When the silicon vacancy defect on the (001)-oriented surface of MnP-type PdSi terminated by Si atoms (bulk-terminated, minimum-surface-energy termination) is calculated with RPBE (remark: not checked against measurements; its lowest form is 2 × Si vacancy plus Si adatom; a lower form of the defect may exist; may depend on the cell's size; may not be converged with the cell's size; this ideal face wouldn't be stable in equilibrium), the effective energy of formation at 300 °C with respect to the bulk stoichiometric crystal is -1.94 eV.